{"compound": "Mo((CH3)3CN)2Cl2 adsorbed on Mo(110) precovered with 14.3 Al per nm²", "system": "1.75 nm² cell", "method": "rev-vdW-DF2", "remark": "this method missed its lab check on clean surfaces; an adsorbed state may be short-lived; it may split as it lands", "Ead (negative = bound) [eV]": -2.57}
{"compound": "α-Al2O3 (0001), clean surface", "system": "reaction Al* + 3 HCl(g) + 2 CH3CN(g) → Al vacancy holding 3 H + AlCl3(CH3CN)2(g) at a top Al atom (originally bonded to 3 O), 1.37 nm² surface cell", "method": "r2SCAN+rVV10", "remark": "not checked against measurements", "overall reaction energy per atom removed [eV]": -3.13}
{"compound": "a shorted capacitor of polar (Pca21) Hf0.5Zr0.5O2 (001) on Ti-ended TiN(111) and under Al(111)", "system": "8 cation planes thick, ordered alloy, rock-salt TiN and fcc Al strained to fit the film, abrupt single-domain model, polarization counted from cubic fluorite, polarized away from the top interface", "method": "PBEsol on r2SCAN+rVV10 geometries", "remark": "not checked against measurements; the top electrode is strained by up to 6.9%; an electrode reconstructed; the film became distorted at an interface", "out-of-plane electric field Ez inside the film (negative if antiparallel to P) [MV/cm]": -4.6}
{"compound": "free-standing Hf0.5Zr0.5O2 slab (parent phase: non-polar orthorhombic Pbcn, orientation: (111), cation layers: 5)", "system": "indexing cell: 4.9 × 5.7 × 5.2 Å, cation order: alternating Hf/Zr planes, H2O coverage: 2 per 48 Å² cell on each face", "method": "PBEsol on r2SCAN+rVV10 geometries", "remark": "not checked against measurements; it may have no barrier to the lower form; only metastable", "total energy referenced to the bulk monoclinic (P21/c) crystal and isolated H2O molecules at T = 0 K [meV per cation]": 192.0}
{"compound": "α-quartz SiO2(10-10) with 7.6 vicinal silanols per nm²", "system": "etch step (*O)2SiF2 + HF(g) + NH3(g) → (*O)SiF3 + *OH + NH3(g) (HF breaking the Si-O back bond, with NH3 as the proton's relay; once the site has reacted with 1 HF), 1.31 nm² surface cell", "method": "r2SCAN+rVV10", "remark": "not checked against measurements; a proton is already shared or passed in the adsorbed state", "coadsorption energy E_coads of both reactant molecules (negative = bound) [eV]": -1.79}
{"compound": "alpha-quartz germanium dioxide", "system": "phosphorus–vacancy defect pair (P_Ge–V_O), charge -1, C1 symmetry, local vibrational mode: the highest of 7, mainly a stretch of O-P", "method": "HSE06 at r2SCAN's lattice", "remark": "its lab check passed, but had no case like this", "wave number within the harmonic approximation [cm^-1]": 1247}
{"compound": "Mg_6 on bare Si(100)-p(2×2) featuring buckled surface dimers, no passivation", "system": "most stable configuration found, no reaction with the surface", "method": "r2SCAN+rVV10", "remark": "this method missed its lab check", "E_f/atom, referenced to the bulk metal [eV]": -0.35, "per-atom atomisation energy of the adsorbed cluster into gas-phase atoms, leaving the clean slab [eV]": 2.16, "dissociation energy into adsorbed 4-atom and 2-atom clusters [eV]": 0.01, "dissociation energy into adsorbed 3-atom and 3-atom clusters [eV]": 0.62}
{"compound": "Nb_1 on W(100)", "method": "transition-state theory on PBEsol with r2SCAN+rVV10's prefactor", "remark": "the same calculation in r2SCAN+rVV10 missed its lab check on barriers", "site-to-site jump frequency per path along the second-easiest direction at 25 °C [s⁻¹]": 8e-27, "site-to-site jump frequency per path along the second-easiest direction at 100 °C [s⁻¹]": 4.9e-19, "site-to-site jump frequency per path along the second-easiest direction at 250 °C [s⁻¹]": 3.7e-10, "site-to-site jump frequency per path along the second-easiest direction at 400 °C [s⁻¹]": 3.1e-05}
{"compound": "Mn substituting for Al at the Σ5 (210)[001] symmetric tilt grain boundary in CsCl-type RuAl", "system": "0.84 solute atoms per nm²", "method": "r2SCAN + Landauer transport", "remark": "this method missed its lab check on pure metals' clean boundaries; what a magnetic solute adds depends strongly on the functional; may not be converged", "segregation-induced change in GB specific resistance [fΩ m²]": 0.070, "RA product [fΩ m²]": 1.88, "1 − T̄ (T̄ = mean electron transmission probability) [%]": 71.5, "Landauer conductance per unit cross-sectional area [×10¹⁵ S/m²]": 0.3805}
{"compound": "gaseous LaCp2(SH)⁺", "system": "doublet, cation of: bis(cyclopentadienyl)(sulfanyl)lanthanum", "method": "ωB97X-D3(BJ)", "highest Hirshfeld spin population on one cyclopentadienyl ligand": 0.38, "Hirshfeld spin density on the sulfanyl group": 0.60}
{"compound": "amorphous Ga-Zn oxide (Ga:Zn = 1:2)", "system": "H atom (neighbours Ga at 1.57 Å (which has 3 O); nearest O at 2.80 and 2.81 Å) at interstitial H (charge -1; as H on metal; nearest metals Ga at 1.6 Å, Zn at 2.9 Å, Zn at 3.1 Å, Ga at 3.2 Å and Zn at 3.4 Å)", "method": "r2SCAN meta-GGA", "remark": "such values missed their lab check, which had only other elements; a learned potential made the glass; usually not the lowest form at this charge", "²H quadrupole coupling C_Q (eQV_zz/h) [MHz]": 0.073, "EFG asymmetry parameter η": 0.03}
{"compound": "TiN(100), initially bare, with N swapped for 2 O at 11.2 nm⁻²", "system": "recoil ejection of Ti from the surface, Ti atom 0.44 Å below the topmost atom, with 5 Ti-O bonds to the surface, recoil along the outward surface normal, 0.71 nm² cell, 0 K", "method": "r2SCAN+rVV10 on r2SCAN geometries", "remark": "not checked against measurements; the free atom's calculated spin isn't the real one's", "neutral Ti removal energy at frozen geometry [eV]": 13.28}